DD-r2SCANH run on BaAg2SiSe4 (I222) finished: computed E_gap = 1.6 eV [experimental value: BaAg2SiSe4 (tetragonal, I-42m): band gap 1.83 eV]
GFN1-xTB (tight binding) run on B3N2As (I-4m2), -1.2% uniaxial strain along [001] finished: volume per atom = 8 Å³ per atom